First-principles data

| compound | system | theory | remark | result |
|---|---|---|---|---|
| (0001) surface of β-Si3N4 with NH2 and NH coverages of 6.0 and 6.0 nm⁻² | surface N atom (bonded to 2 Si, and to In of the adsorbate; 1.5 Å below the adsorbate-free surface's top heavy atom) beside the adsorbed product of the step N-InMe2* + NH3 → N-InMe(NH2)* + CH4 (earlier: InMe3 binds at N-H and loses Me as CH4), coverage 0.67 per nm² | HSE06 ΔSCF on r2SCAN+rVV10 geometries | its lab check passed, but had no case like this; the product may have lower forms | core-level N 1s binding energy (from the vacuum level of the adsorbate-free surface, calibrated to one measured line) 399.85 eV; core-level N 1s binding-energy shift (relative to the substrate's own line) -0.58 eV |
| bare NiAl(110) | N atom (in N2; bonded to N, and to Ni of the surface) of reacted N2O (split into N2 (on Ni) and O (on Al and Ni)), coverage 1.08 per nm² | RPBE ΔSCF on r2SCAN+rVV10 geometries | its lab check passed, but had no case like this; other products may be lower | core-level N 1s binding energy (from the Fermi level, calibrated to one measured line) 400.45 eV |
| amorphous SiO2 with 4.1 OH per nm² | N atom (in a molecule with no bond to the surface; bonded to 2 C and Ta; one of 4 alike) of intact adsorbed Ta(NMe2)5, coverage 0.69 per nm² | r2SCAN ΔSCF on r2SCAN+rVV10 geometries | its lab check passed, but had no case like this; one small patch, and a learned potential made the glass; the surface is metastable, as it has a lower form; at best metastable, as a reacted form is lower | core-level N 1s binding energy (from the vacuum level of the adsorbate-free surface, calibrated to one measured line) 402.75 eV |
| amorphous Al2O3 surface with OH at an areal density of 7.2 nm⁻² | N atom (in C12H31N4W; bonded to H, 2 C and W; donating an H bond to O) of reacted W(NtBu)2(NMe2)2 (turned into C12H31N4W (with H from the slab, on O)), coverage 0.45 per nm² | PBEsol ΔSCF on r2SCAN+rVV10 geometries | its lab check passed, but had no case like this; one small patch, and a learned potential made the glass; the surface is metastable, as it has a lower form; other products may be lower | core-level N 1s binding energy (from the vacuum level of the adsorbate-free surface, calibrated to one measured line) 405.20 eV |
| amorphous HfO2 surface with OH at an areal density of 6.7 nm⁻² | N atom (bonded to 2 C and Zr, and to Hf of the surface) of intact adsorbed Zr(NMe2)4, coverage 0.84 per nm² | PBEsol ΔSCF on r2SCAN+rVV10 geometries | its lab check passed, but had no case like this; one small patch, and a learned potential made the glass; at best metastable, as a reacted form is lower; a bond of the surface opens | core-level N 1s binding energy (from the vacuum level of the adsorbate-free surface, calibrated to one measured line) 402.93 eV |
| 0.25 ML O(hcp)/Ru(0001)-(2×2) | N atom (in C4H12N2Si; bonded to 2 C and Si, and to Ru of the surface) of reacted SiH2(NMe2)2 (split into C4H12N2Si (on O and Ru) and 2 × H (on Ru)), coverage 0.99 per nm² | PBEsol ΔSCF on r2SCAN+rVV10 geometries | its lab check passed, but had no case like this; other products may be lower | core-level N 1s binding energy (from the Fermi level, calibrated to one measured line) 398.84 eV |
| gaseous bis(1-dimethylamino-2-methyl-2-propoxo)germanium (Ge(dmamp)2) | N atom (bonded to 3 C and Ge), isolated molecule | PBEsol ΔSCF on r2SCAN+rVV10 geometries | - | core-level N 1s binding energy (from the vacuum level, calibrated to one measured line) 405.12 eV; core-level N 1s binding-energy shift (relative to N bonded to 3 H in gaseous NH3) -0.40 eV |
| O(2×1)/Mo(110) with threefold-hollow adsorption at θ_O = 0.5 | N atom (bonded to 2 C and Sn; one of 2 alike) of intact adsorbed Sn(NMe2)4, coverage 0.89 per nm² | r2SCAN ΔSCF on r2SCAN+rVV10 geometries | its lab check passed, but had no case like this; the hole is probably overscreened in this small cell | core-level N 1s binding energy (from the Fermi level, calibrated to one measured line) 397.88 eV |
| pristine iridium (111) substrate | N atom (bonded to 2 H and C, and to Ir of the surface) of intact adsorbed aniline, coverage 0.98 per nm² | PBEsol ΔSCF on r2SCAN+rVV10 geometries | its lab check passed, but had no case like this | core-level N 1s binding energy (from the Fermi level, calibrated to one measured line) 400.35 eV |
| bare AlN(10-10) | N atom (bonded to 2 C and Si, and to Al of the surface; one of 2 alike) of intact adsorbed SiH(NMe2)3, coverage 1.08 per nm² | HSE06 ΔSCF on r2SCAN+rVV10 geometries | its lab check passed, but had no case like this; at best metastable, as a reacted form is lower | core-level N 1s binding energy (from the vacuum level of the adsorbate-free surface, calibrated to one measured line) 405.52 eV; core-level N 1s binding-energy shift (relative to the substrate's own line) 4.40 eV |
| bare TiN(100) surface | N atom (bonded to 3 C; one of 2 alike) of intact adsorbed 1,3-dimethylimidazol-2-ylidene, coverage 0.86 per nm² | RPBE ΔSCF on r2SCAN+rVV10 geometries | its lab check passed, but had no case like this; the hole is probably overscreened in this small cell | core-level N 1s binding energy (from the Fermi level, calibrated to one measured line) 401.55 eV; core-level N 1s binding-energy shift (relative to the substrate's own line) 4.34 eV |
| Si(100)-(2×1) with two H atoms per dimer, one at each end | N atom (in C6H18N3Ti; bonded to 2 C and Ti; one of 3 alike) of the adsorbed product of the step Si-H* + Ti(NMe2)4 → Si-Ti(NMe2)3* + HNMe2, coverage 0.85 per nm² | PBEsol ΔSCF on r2SCAN+rVV10 geometries | its lab check passed, but had no case like this; the product may have lower forms | core-level N 1s binding energy (from the vacuum level of the adsorbate-free surface, calibrated to one measured line) 403.13 eV |
| bare NiSi(010), in the setting Pnma, whose b is the shortest axis | N atom (bonded to 3 Si, and to Si of the surface) of intact adsorbed trisilylamine, coverage 0.89 per nm² | PBEsol ΔSCF on r2SCAN+rVV10 geometries | its lab check passed, but had no case like this; the thin slab distorts; the surface is metastable, as it has a lower form; partly dissociated, with a bond stretched by over 18%; at best metastable, as a reacted form is lower | core-level N 1s binding energy (from the Fermi level, calibrated to one measured line) 398.73 eV |